TASK predicts that Re substituting for Si (site 1 of 2) in 4H-SiC [P63mc] (1 in 16) has a total spin magnetic moment of the cell of 1 Bohr magnetons and a max. atomic spin moment m_s of 0.765 Bohr magnetons.
DFT-PBEsol gives the (11-20) surface of SrPdF6 [R-3m] (3.6 Å film) a specific surface energy of 0.19 J/m2.
PET-MAD-S 1.6 (machine-learned potential) predicts that aluminum substituting for gallium (AlGa) (16-fold site) in monoclinic Ga₃Y₇N₂ [P2/m, no. 10] (1-in-6 replacement) has an energy of substitution of 0.08 eV.
r²SCAN+rVV10 predicts that silicon substituting for antimony (SiSb) (site 3 of 3) in monoclinic BiSb₃Se₆ [Cm, no. 8] (1-in-9 replacement) has a total spin magnetic moment of the cell of 1 Bohr magnetons and a max. atomic spin moment m_s of 0.216 Bohr magnetons.
PET-OMat-S (machine-learned potential) predicts that rhombohedral Al₄Co₃ (0001) [R3̄m, no. 166] (film 12.8 angstroms in thickness) has a specific surface energy of 1.55 J/m2.
DFT-PBEsol gives a neutral aluminum monovacancy (VAl) in orthorhombic AlNiScO₄ [Imma, no. 74] (28-atom host supercell, chemical potentials taken from the elemental phases) (remark: not the ground state) a formation energy of 8.09 eV.
rVV10 predicts that a 2D sheet of monoclinic Ga₃In₃STe₅ [Cm, no. 8] (1-layer-thick film) (remark: doubtful) has a valence band maximum below the vacuum level of 5.30 eV.
DFT-PBEsol gives CdZn3S3Se [Pma2] a theoretical largest energy gap near the Fermi level of 1.456 eV and a theoretical E_LUMO − E_HOMO of 1.456 eV.
DFT (LDA) gives monoclinic Al₂AgCuO₄ [P2/m, no. 10] (remark: doubtful: it includes the strain energy of another functional's geometry) a mixing energy relative to CuAlO₂ and AgAlO₂ in the R3̄m structure of 13.11 meV per atom.
PBEsol+D3 gives tetragonal Zn₅S₄Te [I4̄, no. 82] a directionally averaged hole effective mass (harmonic mean) of 0.358 m_0.
DFT-PBEsol gives tetragonal Mo₃Nb₂Ta [P4/mmm, no. 123] an electronic DOS in a window of about ±0.2 eV centered on the Fermi energy of 0.584 states/eV per atom.
r²SCAN+D3(BJ) predicts that tetragonal InAu₂Pd (100) [I4̄m2, no. 119] (film 10.3 angstroms in thickness) (remark: doubtful) has an electronic DOS in a window of about ±0.2 eV centered on the Fermi energy of 0.428 states/eV per atom.
r²SCAN+rVV10 gives monoclinic MoW₄Ta (001) [P2₁/m, no. 11] (film 15.5 angstroms in thickness) an E_vac − E_F of 4.00 eV.
HSEsol predicts that tetragonal PdMn₂Hf₃ (110) [P4/mmm, no. 123] (film 6.7 angstroms in thickness) has an electronic DOS in a window of about ±0.2 eV centered on the Fermi energy of 0.590 states/eV per atom, a spin polarisation in the vicinity of the Fermi level of -27.78 % and a max. atomic spin moment m_s of 3.699 Bohr magnetons.
DFT-PBEsol gives the (11-20) surface of LaPdSi [P63/mmc] (4.2 Å film) an electronic DOS in a window of about ±0.2 eV centered on the Fermi energy of 1.250 states/eV per atom.
DFT-PBEsol gives the neutral chlorine self-interstitial (Clᵢ) in monoclinic CoLa₄Cl₅ [C2/m, no. 12] (30-site supercell) an electronic DOS in a window of about ±0.4 eV centered on the Fermi energy of 0.410 states/eV per atom.
r²SCAN+SOC predicts that tetragonal ScSrAs (100) [I4/mmm, no. 139] (film 8.7 angstroms in thickness) has an E_vac − E_F of 3.08 eV.
DFT-PBEsol predicts that monoclinic BiBa₂Li₈Sb₃ [Pm, no. 6] has an average volume per atom of 24.3 Å^3/atom.
DFT-r2SCAN gives a (100) film of Sr2Pd2Bi3 (about 11 Å thick (on the ordered crystal's own axes), with Sb for the outermost Bi) an electronic DOS in a window of about ±0.2 eV centered on the Fermi energy of 0.274 states/eV per atom.
DFT-PBEsol gives tetragonal ZnRh₅W₄ (110) [P4/mmm, no. 123] (film 3.9 angstroms in thickness) an E_vac − E_F of 4.68 eV.
DFT-HSE06 predicts that orthorhombic Al₂ZnPt₃Zr₃ (010) [Amm2, no. 38] (film 12.2 angstroms in thickness) (remark: doubtful: it includes the strain energy of another functional's geometry) has a specific surface energy of 2.19 J/m2.
rVV10 predicts that a neutral sulfur-on-platinum antisite (SPt) (site 4 of 4) in triclinic Pt₄SSe₅Te₂ [P1, no. 1] (24-site supercell) has an electronic DOS in a window of about ±0.4 eV centered on the Fermi energy of 0.332 states/eV per atom.
HISS predicts that a thin (110)-oriented layer of In₄Eu (approx. thickness 9 Å, Sn instead of the outermost In) has a theoretical electronic band gap of 0.00 eV.
DFT-r2SCAN predicts that monoclinic NiPdY₄ (001) [C2/c, no. 15] (film 5.1 angstroms in thickness) has an electronic DOS in a window of about ±0.2 eV centered on the Fermi energy of 0.992 states/eV per atom.